1. LiCu2BiS4 (I-42m), -1.5% biaxial strain in the (001) plane: DFT-PBEsol calculated band gap Eg 0.00 eV
2. Co5 Nb2 Rh1 (I4/mmm, no. 139): hybrid DFT (HSE06) calculated band gap Eg 0.00 eV
3. C1 K1 N1 (Pmmn, no. 59): hybrid DFT (HSE06) calculated band gap Eg 6.96 eV
4. Cu2GeTe3 (Imm2), -2.25% uniaxial strain along [001]: hybrid DFT (HSE06) calculated band gap Eg 0.00 eV
5. LuScIn2N4 (I4/mmm), at 8 GPa: DFT (LDA) calculated band gap Eg 0.42 eV
6. Al2In2PAsSb2 (Cm), -1% uniaxial strain along [100]: HISS calculated band gap Eg 0.82 eV
7. Ba2 I2 Te1 (R-3m, no. 166): hybrid DFT (HSE06) calculated band gap Eg 3.42 eV
8. ordered Sr0.5Ca0.5Te (P4/mmm, no. 123): DD-RSH-CAM calculated band gap Eg 2.70 eV
9. Hf2 Nb1 S12 V5 (P1, no. 1): hybrid DFT (HSE06) calculated band gap Eg 1.35 eV
10. BaMgZnSe3 (Cmcm): DFT (LDA) calculated band gap Eg 1.91 eV
11. Rb2TeO3 (P321), on the lattice of Cs2TeO3: DD-r2SCANH calculated band gap Eg 6.71 eV
12. Cu2 Mg1 Rh1 (I-4m2, no. 119), with the lattice vectors of MgAgCu2: PBEsol+DMFT calculated band gap Eg 0.00 eV
13. BeZn2Te3 (P3m1), at 1 GPa: HISS calculated band gap Eg 2.94 eV
14. Al1 Au1 S2 (I-42d, no. 122): DFT-PBEsol calculated band gap Eg 0.72 eV
15. β-MoGe2 (I4/mmm, no. 139), uniaxially strained by +0.8% along [001]: r2SCAN+D3(BJ) calculated band gap Eg 0.00 eV; vs lab value: unstrained MoGe2 (phase not stated): band gap = 0 eV (metallic, no gap)
16. ordered SnS0.2Se0.2Te0.6 (Cm, no. 8), with the lattice vectors of Ge5SSeTe3: hybrid DFT (HSE06) calculated band gap Eg 0.00 eV